Simulation summary

We ran PBE on monoclinic AlGaO3 (space group C2/m, #12) (remark: doubtful: it includes the strain energy of another functional's geometry) and found that its enthalpy of formation is -2.35 eV per atom.
When In2SbP (space group P-4m2, #115) is calculated with PBE0 (remark: doubtful: the result may owe much to the strain of another method's geometry), the calculated bandgap is 0.00 eV.
When Pb substituting for Pt (PbPt) (site 3 of 4) in intermetallic FeCo6Pt7 (space group P4/mmm, #123) (14.3% Pb) is calculated with AM05, the DOS near E_F (about ±0.4 eV) is 1.274 states/eV per atom, the spin polarisation in the vicinity of the Fermi level is -65.40 %, the total magnetic moment per cell is 16.75 μ_B and the largest local magnetic moment (spin contribution) is 3.005 μ_B.
When BaPbN2C2S2Cl2 (space group Pm, #6) is calculated with LDA, the calculated bandgap is 2.66 eV.
We ran PBE+D3(BJ) on the zirconium niobium molybdenum sulfide ZrNbMo4S12 (space group Cm, #8) and found that its crystal density is 4.939 g cm⁻³, its average nearest-neighbor distance is 2.411 Å, its a-axis length is 11.82 Å, its b-axis lattice constant is 9.768 Å, its lattice constant c is 5.622 Å and its interaxial angle β in the conventional cell is 99.31 deg.
We ran PBE on Se substituting for N (SeN) (next to 4 In and 2 Y) in yttrium indium nitride YIn3N4 (space group Pm-3m, #221) (1 in 16) (remark: doubtful: the average over energy may be far from the value at the Fermi level itself, and can even change the other way) and found that its DOS near E_F (about ±0.4 eV) is 0.051 states/eV per atom.
When GeSSe (space group P3m1) is calculated with PBE+D3(BJ), the softest optical mode frequency at q = 0 (negative if unstable) is 151.4 cm⁻¹.
We ran r2SCAN+D4 on Na2LiGa3S3Se3 (space group P31m) (remark: doubtful: it includes the strain energy of another functional's geometry) and found that its enthalpy of formation is -0.94 eV per atom.
We ran PBEsol+D3(BJ) on the potassium aluminum indium telluride K2AlInTe4 (space group I-42m, #121) and found that its volume is 29.8 A^3/atom.
When a two-dimensional structure of zirconium molybdenum sulfide ZrMoS4 (space group Pmma, #51) (1 layer) is calculated with PBE+D3(BJ), the enthalpy of formation is -1.03 eV per atom.
When the indium gallium nitride InGaN2 (space group C2/m, #12) is calculated with PBE, the crystal density is 7.762 g cm⁻³, the average nearest-neighbor distance is 2.207 Å and the average distance from Ga to its 6 nearest neighbors is 2.179 Å.
We ran PBEsol on a (001)-oriented slab of tungsten disilicide (WSi2) (about 12 Å thick, with Ge for the outermost Si) and found that its DOS near E_F (about ±0.2 eV) is 0.623 states/eV per atom.
We ran r2SCAN on the (100) surface of D022-TiGa3 (space group I4/mmm) (5.6 Å film) and found that its WF is 4.39 eV.
When a two-dimensional structure of cadmium titanium chloride CdTiCl6 is calculated with HSE06, the calculated widest gap in the density of states around E_F is 3.429 eV and the calculated E_LUMO − E_HOMO is 3.429 eV.
We ran MACE-MPA-0 (machine-learned potential) on a neutral vacancy on the Ga sublattice (v_{Ga}) (next to 8 Ga, 3 Nb and 1 V) in intermetallic NbVGa6 (space group C2/m, #12) (24-atom cell, from the pure elements) and found that its formation energy is 0.95 eV.
We ran PBE on the cobalt hafnium zirconium silicide Co4HfZrSi4 (space group Cmmm, #65) (remark: doubtful: it includes the strain energy of another functional's geometry) and found that its enthalpy of formation is -0.73 eV per atom.
When B substituting for N (BN) (site 1 of 3) in Ti6CN5 (space group P-1, #2) (1 in 10) is calculated with LDA, the DOS near E_F (about ±0.4 eV) is 0.360 states/eV per atom.
We ran PBE on the (110) surface plane of chalcopyrite cadmium germanium phosphide (10.1 Å film) and found that its electron affinity (EA) is 4.42 eV. In the lab, CdGeP2 (chalcopyrite, I-42d) shows an electron affinity of 3.98 eV.
When the (100) surface of La2Si3N4O3 (space group P-421m) (7.8 Å film) is calculated with r2SCAN, the calculated bandgap is 2.09 eV.
When a (010)-oriented slab of hafnium titanium silicide HfTiSi2 (about 10 Å thick (on the ordered crystal's own axes), with Zr for the outermost Hf) is calculated with PBE, the WF is 3.73 eV.
We ran PBE on a neutral C antisite on the Si site (CSi) (site 1 of 3) in SnSi3CGe3 (space group P3m1, #156) (32-atom cell, from the pure elements) (remark: doubtful: it includes the strain energy of another functional's geometry) and found that its formation energy is 1.62 eV.
When the barium zirconium titanium oxide Ba2ZrTiO6 (space group P4/mmm, #123) is calculated with revPBE (remark: doubtful: it includes the strain energy of another functional's geometry), the enthalpy of formation is -2.98 eV per atom.
We ran PBEsol on Cd2SSe (space group P4/mmm, #123) and found that its a-axis length is 3.900 Å and its lattice constant c is 5.519 Å.
We ran PBEsol on the (110) surface plane of tungsten (W) (11.2 Å film) and found that its surface formation energy is 3.61 J m⁻². Experimentally, W (Im-3m) has a mean surface energy of 2.9 J/m².